Cd1 Mg1 S3 Se1 Zn2 (Cm, No. 8) by HSE06 → ΔEf -1.04 eV atom⁻¹
Al3 B1 In1 Sb5 (Imm2, No. 44) by GGA-PBEsol (remark: without LO-TO splitting) → maximum zone-center phonon frequency (no LO-TO splitting) 458 cm⁻¹
Bi2 O7 Sr2 (Imma, No. 74), -0.5% biaxial strain in the (010) plane by GGA-PBEsol → min. optical phonon freq. at Γ (imag. as negative) 37.24 cm⁻¹
RhCu (P4/mmm) by vdW-DF2 → net magnetization 0.37 μ_B/atom
RbCs3KF5 (Cm) by r²SCAN → volume 24.5 A^3/atom
Al1 Pd2 Rh1 (P4/mmm, No. 123) by optB86b-vdW → ΔEf -0.50 eV atom⁻¹
Ca1 Hf1 Na2 Te4 (P2/m, No. 10) by optB88-vdW → volume 30.6 A^3/atom
As1 Ga5 N4 (Imm2, No. 44) by GGA-PBEsol → ΔEf -0.36 eV atom⁻¹
Ge4 S7 Te1 (Pm, No. 6) by r²SCAN (remark: doubtful: it includes the strain energy of another functional's geometry) → ΔEf -0.22 eV atom⁻¹
In1 Pd5 (P4/mmm, No. 123) by HSE06 → D(E) averaged from about 0.2 eV below to about 0.2 eV above EF 0.709 states/eV per atom
MoVTe4 (P-6m2) by GGA-PBEsol → net magnetization 0.16 μ_B/atom
Cu1 Rh3 (P4/mmm, No. 123) by HSE06 (remark: doubtful: it includes the strain energy of another functional's geometry) → ΔEf 0.04 eV atom⁻¹
B1 H1 S1 (P2_1/m, No. 11), on the lattice of BSF by LDA (remark: without LO-TO splitting) → maximum zone-center phonon frequency (no LO-TO splitting) 2534 cm⁻¹
Li2TiN2 (P-3m1), +2.4% uniaxial strain along [1-100] by LDA+U → strain energy per atom 5.403 meV per atom, longitudinal stress in uniaxial tension (+) or compression (−) 8.417 GPa
Ga1 Si1 Ti1 (Cmcm, No. 63), at 12 GPa by HSE06 → D(E) averaged from about 0.2 eV below to about 0.2 eV above EF 0.310 states/eV per atom
Mg1 Pt2 Ta1 (P4/mmm, No. 123) by r²SCAN → volume 15.8 A^3/atom